Calculated properties

Crystal	Space group	Case	Method	Remark	Result
aqueous cleavage of the Si-C bond of Si(OH)3-CH2SiH3 (a cluster model of SiC or SiCO) by water (helped by NH3)	-	1 M etchant, 3 more waters treated explicitly, associative channel	PBE0-D3(BJ)/SMD//B3LYP-D4	this method missed its lab check	Gibbs free energy of activation ΔG‡ at 25 °C for the greatest climb from the reactants or any previously reached minimum 131.9 kJ mol⁻¹; base-10 logarithm of the per-bond Eyring rate in s⁻¹ at 25 °C and an etchant concentration of 1 mol L⁻¹ -10.3
the gas-phase ion-pair formation e⁻ + WO2I → WOI⁺ + O⁻ + e⁻	-	-	B2GP-PLYP-D3(BJ)//ωB97X-D3(BJ)	not checked against measurements	thermochemical reaction threshold ΔE(0 K) 13.98 eV
gaseous InMe3(NCMe)	-	name: (acetonitrile)trimethylindium	r2SCAN-D4//ωB97X-D3(BJ)	not checked against measurements	vertical ionisation energy (VIE) 7.82 eV; adiabatic ionization energy 6.92 eV; adiabatic electron affinity 0.32 eV; vertical detachment energy of the anion 1.75 eV
single Mo adatom on one pseudomorphic layer of Pd grown on Ru(0001)	-	-	r2SCAN+rVV10	functionals disagree on its spin; the added element's arrangement is assumed	nearest-neighbour distance to Pd at the saddle point for the most facile hop 2.54 Å; h_TS of the easiest hop (zero at the clean surface's outermost atom) 2.09 Å; atoms-in-molecules (AIM) charge at the saddle point of the minimum-barrier hop 0.61 e; Hirshfeld spin moment (absolute value) of the diffusing adatom at the top of the lowest hopping barrier 3.92 Bohr magnetons
adsorbate-free amorphous InGaZnO4	-	etch step *In + *OH + HBr(g) → *In-Br + H2O(g) (HBr turning OH into H2O, with its Br going to In; once the site has reacted with 1 HBr), 1.16 nm² slab cell	transition-state theory on r2SCAN+rVV10	not checked against measurements; one patch of a glass that a learned potential made; the reference surface relaxed to a lower form	log10 r (r in s⁻¹ per free site) from the gas phase at 1 Torr, 600 °C 4.2; log10 k (k in s⁻¹) at 25 °C, starting from the adsorbed state 6.2; log10 k (k in s⁻¹) at 250 °C, starting from the adsorbed state 8.9; log10 k (k in s⁻¹) at 600 °C, starting from the adsorbed state 10.3
wurtzite AlN	P63mc	As on Al's site, charge -1, spin 1/2, about Cs symmetry, nucleus: Al with 4 N at 1.89 to 1.90 Å, 2.81 Å from the atom with the most spin, mean of 2 alike	r2SCAN on HSE06 geometries	this charge is never the stable one	aluminum-27 nuclear quadrupole coupling eQV_zz/h -1.65 MHz; Voronoi spin population of the atom 0.038 electrons
free-standing (001) slab of polar orthorhombic (Pca21) Hf0.5Zr0.5O2 with 6 cation layers	-	polar axis c, Hf and Zr in alternate planes, 1×2 cell, with 2 × (OH⁻ added on the positive face and H⁺ added on the negative face), doped with 1 Sr for Hf and 1 O vacancy per 53 Å² cell, dopants in the outermost cation layer at the polarization's negative face	PBEsol on r2SCAN+rVV10 geometries	not checked against measurements	energy to dissolve NaCl-structure SrO in the host and precipitate monoclinic HfO2 -1.535 eV per Sr
surface-bound Al(N(CH3)2)F2 on NiAl (110), Al/Ni-terminated	-	-	detailed balance with unit sticking on optB88-vdW//rev-vdW-DF2	the same calculation in rev-vdW-DF2 missed its lab check on binding energies	log10 of the rate constant for desorption in s⁻¹ at 200 °C -6.0; log10 of the rate constant for desorption in s⁻¹ at 300 °C -1.8; log10 of the rate constant for desorption in s⁻¹ at 400 °C 1.2
the reaction CH3CH(CH3)NCCHNC(CH3)CH3* → CH3CH(CH3)NCCH* + CH3C(CH3)N* on Co/Si-terminated CoSi(100)	-	-	rev-vdW-DF2	not checked against measurements	surface reaction energy ΔE, each adsorbate in its own cell -0.08 eV
SiO2(101) surface in the α-cristobalite phase with a silanol number of 4.9 OH/nm² (single silanols)	-	etch step (*O)3Si(CH3) + HF(g) → (*O)2SiF(CH3) + *OH (HF breaking the Si-O back bond), A_cell = 1.63 nm²	rev-vdW-DF2//r2SCAN+rVV10	not checked against measurements	adsorption energy ΔE_ads of the unreacted species (more negative = more strongly bound) -0.58 eV; E(product) − E(separated reactants) 0.58 eV; ΔE_rxn (separated reactants → product, best site found) -0.37 eV
the reaction Al(CH3CH(CH2)CH3)* → Al* + CH3CH(CH2)CH3* on Al-terminated Al3Ti(110)	-	-	harmonic transition-state theory on rev-vdW-DF2	this method missed its lab check on barriers	log10(k_1/s⁻¹), forward step, T = 200 °C 1.5; log10(k_1/s⁻¹), forward step, T = 300 °C 3.4; log10(k_1/s⁻¹), forward step, T = 400 °C 4.8; log₁₀(k_−1/s⁻¹), reverse step, per site with θ = 1 for each reacting adsorbate, T = 300 °C 7.7
4H-SiC:B (P63mc, 1.56% of Si sites, [B] = 7.6×10²⁰ cm⁻³)	-	r2SCAN cell dimensions of the dopant-free crystal, periodic neutral dopants, h site 4-fold coordinated by C, local point group 3m, spin-orbit effects excluded	r²SCAN	the same calculation in HSE06 missed its lab check; another form is close in energy, and other methods may prefer it	rigid-band c-axis hole optical mass of the dopant-free host at the same carrier concentration 1.07 m₀; hole optical effective mass perpendicular to c from the rigid bands of the pristine host at equal carrier density 1.12 m₀